Calculated properties

Compound, Space group, Case, Method, Remark, Result
In3AlP4, "R3m, No. 160", "+2% biaxial strain in the (0001) plane, other dimensions held", DFT-PBEsol, -, strain energy 9.772 meV/atom; half-trace of the in-plane stress tensor (compression negative) 3.139 GPa
WTiO4, "C2/m, No. 12", -1% biaxial strain in the (001) plane, MACE-MPA-0 (machine-learned potential), -, strain energy 2.048 meV/atom; half-trace of the in-plane stress tensor (compression negative) -2.576 GPa
WMoO6, "P4mm, No. 99", +1% biaxial strain in the (001) plane, DFT (LDA), -, strain energy 4.070 meV/atom; half-trace of the in-plane stress tensor (compression negative) 4.615 GPa
Ba3ZrTi2O9, "P4mm, No. 99", -0.5% uniaxial strain along [001], rigid-ion Morse (force field), doubtful, strain energy 0.235 meV/atom; uniaxial stress (tension positive) -1.109 GPa
β-Si3N4, -, +1.2% uniaxial strain along [1-100], CHGNet 0.3.0 (machine-learned potential), -, strain energy 1.148 meV/atom; uniaxial stress (tension positive) 2.939 GPa
Sn3Ge4SeTe6, "Cm, No. 8", -3% biaxial strain in the (001) plane, DFT-PBEsol, -, strain energy 8.193 meV/atom; half-trace of the in-plane stress tensor (compression negative) -1.711 GPa
TaNbO5, "Pm, No. 6", "+2% uniaxial strain along [001], other dimensions held", DFT (LDA), -, strain energy 5.739 meV/atom; uniaxial stress (tension positive) 7.043 GPa
BaPbHfZrO6, "Pmmm, No. 47", +2% uniaxial strain along [010], MACE-MPA-0+D3(BJ) (machine-learned potential), -, strain energy 3.798 meV/atom; uniaxial stress (tension positive) 4.144 GPa
α-quartz SiO2, -, +2% biaxial strain in the (0001) plane, non-SCC DFTB (tight binding), -, strain energy 2.268 meV/atom; half-trace of the in-plane stress tensor (compression negative) 1.415 GPa
BiSb3Te6, "R3m, No. 160", -0.5% biaxial strain in the (0001) plane, DFT (LDA), -, strain energy 0.364 meV/atom; half-trace of the in-plane stress tensor (compression negative) -0.377 GPa
GeSi13, "R3m, No. 160", +2.4% biaxial strain in the (0001) plane, DFT-PBEsol, -, strain energy 14.81 meV/atom; half-trace of the in-plane stress tensor (compression negative) 4.732 GPa
Ba2ZrTiO6, "Amm2, No. 38", +3.38% shear strain between [010] and [100], DFT (LDA), -, strain energy 4.907 meV/atom; shear stress σ_s 3.426 GPa
GaAl4P5, I-4m2, +0.5% biaxial strain in the (001) plane, DFT-PBE, -, strain energy 0.391 meV/atom; half-trace of the in-plane stress tensor (compression negative) 0.635 GPa
SnGeSb4Te8, "C2/m, No. 12", -2.4% biaxial strain in the (100) plane, MACE-MPA-0 (machine-learned potential), -, strain energy 4.641 meV/atom; half-trace of the in-plane stress tensor (compression negative) -0.994 GPa
Ru5CuAl6, Cmmm, -1.2% uniaxial strain along [001], PET-OMAD-S (machine-learned potential), -, strain energy 1.186 meV/atom; uniaxial stress (tension positive) -2.475 GPa
PtNi3Al4, "R3, No. 146", -0.5% uniaxial strain along [0001], DFT-PBEsol, -, strain energy 0.198 meV/atom; uniaxial stress (tension positive) -0.978 GPa
Mn2AlO4, "Imma, No. 74", "+1.5% biaxial strain in the (001) plane, other dimensions held", CHGNet 0.3.0 (machine-learned potential), -, strain energy 3.723 meV/atom; half-trace of the in-plane stress tensor (compression negative) 3.893 GPa
LaMnO3, "Pnma, No. 62", +0.8% biaxial strain in the (001) plane, SevenNet-l3i5 (machine-learned potential), -, strain energy 0.899 meV/atom; half-trace of the in-plane stress tensor (compression negative) 1.416 GPa
La2SSe2, "P-6m2, No. 187", "-1.5% biaxial strain in the (10-10) plane, other dimensions held", DFT-r2SCAN, -, strain energy 5.714 meV/atom; half-trace of the in-plane stress tensor (compression negative) -1.764 GPa
PtPd2NiSi4, "Pm, No. 6", +2% uniaxial strain along [010], PET-OMAD-S (machine-learned potential), -, strain energy 1.525 meV/atom; uniaxial stress (tension positive) 1.787 GPa
NaLiCu2O4, "P-1, No. 2", "+1.5% biaxial strain in the (010) plane, other dimensions held", MACE-MPA-0 (machine-learned potential), -, strain energy 2.258 meV/atom; half-trace of the in-plane stress tensor (compression negative) 2.076 GPa
S, "P3121, No. 152", "+2.4% biaxial strain in the (11-20) plane, other dimensions held", PBE+D4, -, strain energy 7.122 meV/atom; half-trace of the in-plane stress tensor (compression negative) 1.993 GPa
CdZnSSe, "Pmm2, No. 25", +2.4% uniaxial strain along [010], CHGNet 0.3.0 (machine-learned potential), -, strain energy 1.627 meV/atom; uniaxial stress (tension positive) 0.756 GPa
Zn2SSe, "P3m1, No. 156", "+4.5% uniaxial strain along [11-20], other dimensions held", AM05, -, strain energy 13.20 meV/atom; uniaxial stress (tension positive) 4.527 GPa